Calculated properties

PBEsol+DMFT predicts that tetragonal Fe5NiGa2 [I4/mmm] (-1% biaxial strain in the (100) plane) has a maximum long-time d-shell magnetic moment in the paramagnetic phase of 1.866 μB and an instantaneous d-shell moment (maximum over sites) of 2.363 μB.
PBEsol+DMFT gives hexagonal CaNi3In2 [P6/mmm] a maximum long-time d-shell magnetic moment in the paramagnetic phase of 0.067 μB, an instantaneous d-shell moment (maximum over sites) of 0.955 μB and a ratio of the quasiparticle effective mass to the band mass of 1.329.
PBEsol+DMFT gives tetragonal MoRu2 [I4/mmm] a maximum long-time d-shell magnetic moment in the paramagnetic phase of 0.143 μB, an instantaneous d-shell moment (maximum over sites) of 1.769 μB and a ratio of the quasiparticle effective mass to the band mass of 1.196.
PBEsol+DMFT predicts that Ru2Co2PtNi [P4/mmm] has a maximum long-time d-shell magnetic moment in the paramagnetic phase of 1.287 μB, an instantaneous d-shell moment (maximum over sites) of 1.801 μB and a ratio of the quasiparticle effective mass to the band mass of 2.949.
PBEsol+DMFT predicts that hexagonal Cd2MnSe3 [P63mc] (on the lattice of Cd2MnS3) has a maximum long-time d-shell magnetic moment in the paramagnetic phase of 4.777 μB and an instantaneous d-shell moment (maximum over sites) of 4.801 μB.
PBEsol+DMFT predicts that triclinic Cs3CuF6 [P-1] (at 6 GPa) has a maximum long-time d-shell magnetic moment in the paramagnetic phase of 1.794 μB and an instantaneous d-shell moment (maximum over sites) of 1.842 μB.
PBEsol+DMFT gives fct iron platinum (+2% uniaxial strain along [100]) a maximum long-time d-shell magnetic moment in the paramagnetic phase of 2.711 μB and an instantaneous d-shell moment (maximum over sites) of 2.899 μB.
PBEsol+DMFT gives tetragonal Sc2RuSn [P4/mmm] a maximum long-time d-shell magnetic moment in the paramagnetic phase of 0.050 μB, an instantaneous d-shell moment (maximum over sites) of 1.456 μB and a ratio of the quasiparticle effective mass to the band mass of 1.042.
PBEsol+DMFT predicts that monoclinic MgVI4 [P2/m] has a maximum long-time d-shell magnetic moment in the paramagnetic phase of 3.020 μB and an instantaneous d-shell moment (maximum over sites) of 3.110 μB.
PBEsol+DMFT gives 1T-NbTe2 [P-3m1] a maximum long-time d-shell magnetic moment in the paramagnetic phase of 0.227 μB, an instantaneous d-shell moment (maximum over sites) of 1.773 μB and a ratio of the quasiparticle effective mass to the band mass of 1.146.
PBEsol+DMFT gives tetragonal TaMo2 [P4/nmm] a maximum long-time d-shell magnetic moment in the paramagnetic phase of 0.089 μB, an instantaneous d-shell moment (maximum over sites) of 1.754 μB and a ratio of the quasiparticle effective mass to the band mass of 1.055.
PBEsol+DMFT gives orthorhombic RhPt5 [Cmmm] (+3% biaxial strain in the (010) plane, other dimensions held) a maximum long-time d-shell magnetic moment in the paramagnetic phase of 0.339 μB, an instantaneous d-shell moment (maximum over sites) of 1.323 μB and a ratio of the quasiparticle effective mass to the band mass of 1.095.
PBEsol+DMFT gives tetragonal Cu2CrS4 [I-42m] a maximum long-time d-shell magnetic moment in the paramagnetic phase of 0.008 μB and an instantaneous d-shell moment (maximum over sites) of 1.848 μB.
PBEsol+DMFT gives monoclinic HfZrTi2N2 [Pm] a maximum long-time d-shell magnetic moment in the paramagnetic phase of 0.081 μB, an instantaneous d-shell moment (maximum over sites) of 1.524 μB and a ratio of the quasiparticle effective mass to the band mass of 1.108.
PBEsol+DMFT predicts that cubic CrMn2Ga [Fm-3m] (+2.4% biaxial strain in the (001) plane, other dimensions held) has a maximum long-time d-shell magnetic moment in the paramagnetic phase of 4.035 μB and an instantaneous d-shell moment (maximum over sites) of 4.185 μB.
PBEsol+DMFT predicts that MnFeGa2 [P4/mmm] has a maximum long-time d-shell magnetic moment in the paramagnetic phase of 2.568 μB and an instantaneous d-shell moment (maximum over sites) of 2.967 μB.
PBEsol+DMFT gives orthorhombic MnFePt2Ni4 [C222] a maximum long-time d-shell magnetic moment in the paramagnetic phase of 3.640 μB and an instantaneous d-shell moment (maximum over sites) of 3.789 μB.
PBEsol+DMFT gives WFe [Cmmm] a maximum long-time d-shell magnetic moment in the paramagnetic phase of 0.517 μB, an instantaneous d-shell moment (maximum over sites) of 1.876 μB and a ratio of the quasiparticle effective mass to the band mass of 1.458.
PBEsol+DMFT predicts that CsCl-type RhIn [Pm-3m] has a maximum long-time d-shell magnetic moment in the paramagnetic phase of 0.087 μB, an instantaneous d-shell moment (maximum over sites) of 1.142 μB and a ratio of the quasiparticle effective mass to the band mass of 1.141.
PBEsol+DMFT gives rhombohedral NaRhCl6 [R-3] a maximum long-time d-shell magnetic moment in the paramagnetic phase of 0.324 μB, an instantaneous d-shell moment (maximum over sites) of 1.392 μB and a ratio of the quasiparticle effective mass to the band mass of 1.133.
PBEsol+DMFT gives hexagonal Sc7Ti [P-6m2] a maximum long-time d-shell magnetic moment in the paramagnetic phase of 0.545 μB, an instantaneous d-shell moment (maximum over sites) of 1.780 μB and a ratio of the quasiparticle effective mass to the band mass of 1.090.
PBEsol+DMFT predicts that tetragonal MoIr [P4/mmm] has a maximum long-time d-shell magnetic moment in the paramagnetic phase of 0.000 μB, an instantaneous d-shell moment (maximum over sites) of 1.752 μB and a ratio of the quasiparticle effective mass to the band mass of 1.069.
PBEsol+DMFT predicts that rhombohedral Mo2W5 [R-3m] has a maximum long-time d-shell magnetic moment in the paramagnetic phase of 0.023 μB, an instantaneous d-shell moment (maximum over sites) of 1.718 μB and a ratio of the quasiparticle effective mass to the band mass of 1.027.
PBEsol+DMFT predicts that hexagonal chromium(II) selenide [P63/mmc] has a maximum long-time d-shell magnetic moment in the paramagnetic phase of 3.759 μB and an instantaneous d-shell moment (maximum over sites) of 3.930 μB.
PBEsol+DMFT predicts that NiSi [C2/m] has a maximum long-time d-shell magnetic moment in the paramagnetic phase of 0.000 μB, an instantaneous d-shell moment (maximum over sites) of 0.967 μB and a ratio of the quasiparticle effective mass to the band mass of 1.127.
PBEsol+DMFT gives hexagonal Sc2NbB6 [P6/mmm] a maximum long-time d-shell magnetic moment in the paramagnetic phase of 0.050 μB, an instantaneous d-shell moment (maximum over sites) of 1.672 μB and a ratio of the quasiparticle effective mass to the band mass of 1.021.
PBEsol+DMFT gives cubic Ba2RuAlO6 [Fm-3m] (remark: not the ground state) a maximum long-time d-shell magnetic moment in the paramagnetic phase of 2.298 μB and an instantaneous d-shell moment (maximum over sites) of 2.624 μB.
PBEsol+DMFT gives triclinic MnSc2S2Se2 [P1] a maximum long-time d-shell magnetic moment in the paramagnetic phase of 4.760 μB and an instantaneous d-shell moment (maximum over sites) of 4.786 μB.
PBEsol+DMFT gives orthorhombic Ba2TiMn3As4O2 [Fmmm] (remark: not the ground state) a maximum long-time d-shell magnetic moment in the paramagnetic phase of 3.565 μB and an instantaneous d-shell moment (maximum over sites) of 3.749 μB.
PBEsol+DMFT gives tetragonal Hf3TiCN2 [I4mm] a maximum long-time d-shell magnetic moment in the paramagnetic phase of 0.128 μB, an instantaneous d-shell moment (maximum over sites) of 1.501 μB and a ratio of the quasiparticle effective mass to the band mass of 1.063.
PBEsol+DMFT gives Ta2TiB6 [P6/mmm] a maximum long-time d-shell magnetic moment in the paramagnetic phase of 0.061 μB, an instantaneous d-shell moment (maximum over sites) of 1.562 μB and a ratio of the quasiparticle effective mass to the band mass of 1.039.
PBEsol+DMFT predicts that rhombohedral yttrium nickelate [R-3c] has a maximum long-time d-shell magnetic moment in the paramagnetic phase of 0.579 μB, an instantaneous d-shell moment (maximum over sites) of 1.348 μB and a ratio of the quasiparticle effective mass to the band mass of 2.623.